1. ordered Sn0.5Ge0.5HfO3, two-dimensional (2D) nanosheet, +0.5% biaxial strain in its plane: DFT-r2SCAN electron effective mass 1.16 m_e
2. ordered W0.5Mo0.5S0.75Se1.25 (space group P3m1, #156), -1.5% biaxial strain in the (0001) plane: GFN1-xTB (tight binding) electron effective mass 1.04 m_e
3. ordered InGa0.5Al0.5O3 (space group Cm, #8), -3% uniaxial strain along [010]: DFT (LDA) electron effective mass 0.22 m_e
4. LuGe2TaO6 (space group Fm-3m): vdW-DF-C09 electron effective mass 0.27 m_e
5. ordered InTe0.25Se0.25S0.5 (space group Pm, #6): PBE+D3(BJ) electron effective mass 0.26 m_e
6. SnPbSSe (space group Pm, #6), -2.25% uniaxial strain along [010], other dimensions held: DFT (LDA) (remark: doubtful: the k-points may have missed a band edge, or a crossing of bands) electron effective mass 0.11 m_e
7. CdPO3 (space group R3, #146), +1.2% uniaxial strain along [0001]: DFT (LDA) electron effective mass 1.52 m_e
8. AgCuBr2 (space group R3m), +2.25% uniaxial strain along [0001]: DFT-PBE electron effective mass 0.14 m_e